| compound | space group | method | result |
|---|---|---|---|
| La6 Pt1 Sn2 | P-62m, #189 | r2SCAN | Vzz(Sn) 3.53 ×10²¹ V/m²; (Vxx − Vyy)/Vzz at the Sn site 0.26 |
| Au3 Mg2 Sn1 | P4/mmm, #123 | r2SCAN | Vzz(Mg) 0.42 ×10²¹ V/m²; (Vxx − Vyy)/Vzz at the Mg site 0.00; magnitude of the Mg quadrupole coupling constant 2.04 MHz; highest NQR transition frequency for Mg 0.612 MHz; Vzz(Sn) -9.78 ×10²¹ V/m²; (Vxx − Vyy)/Vzz at the Sn site 0.00 |
| C15H11ClLiN3O4 | P-1 | r²SCAN+rVV10 | Vzz(Li) 0.178 ×10²¹ V/m²; (Vxx − Vyy)/Vzz at the Li site 0.06; magnitude of the Li quadrupole coupling constant 0.172 MHz; highest NQR transition frequency for Li 0.086 MHz; Vzz(Cl) 1.19 ×10²¹ V/m²; (Vxx − Vyy)/Vzz at the Cl site 0.49 |
| C16H14N2OS2 | C2, #5 | r²SCAN+rVV10 | Vzz(O) -17.5 ×10²¹ V/m²; (Vxx − Vyy)/Vzz at the O site 0.23; magnitude of the O quadrupole coupling constant 10.8 MHz; highest NQR transition frequency for O 3.21 MHz |
| Cu1 Ni2 Y2 | C2/c, #15 | r2SCAN | Vzz(Cu) -3.61 ×10²¹ V/m²; (Vxx − Vyy)/Vzz at the Cu site 0.32; magnitude of the Cu quadrupole coupling constant 19.2 MHz; highest NQR transition frequency for Cu 9.77 MHz |
| La3 O14 Pr1 Zr4 | R-3m, #166 | r2SCAN | Vzz(La) -16.0 ×10²¹ V/m²; (Vxx − Vyy)/Vzz at the La site 0.02; magnitude of the La quadrupole coupling constant 79.8 MHz; highest NQR transition frequency for La 17.1 MHz |
| Nb1 Pd1 Ti2 | P4/mmm, #123 | r2SCAN | Vzz(Ti) 1.50 ×10²¹ V/m²; (Vxx − Vyy)/Vzz at the Ti site 0.00; magnitude of the Ti quadrupole coupling constant 8.97 MHz; highest NQR transition frequency for Ti 1.92 MHz; Vzz(Nb) 8.43 ×10²¹ V/m²; (Vxx − Vyy)/Vzz at the Nb site 0.00 |
| P1 Sc1 Zr1 | Pnma, #62 | r2SCAN | Vzz(Sc) -1.59 ×10²¹ V/m²; (Vxx − Vyy)/Vzz at the Sc site 0.58; magnitude of the Sc quadrupole coupling constant 8.47 MHz; highest NQR transition frequency for Sc 1.75 MHz; Vzz(Zr) -3.02 ×10²¹ V/m²; (Vxx − Vyy)/Vzz at the Zr site 0.68 |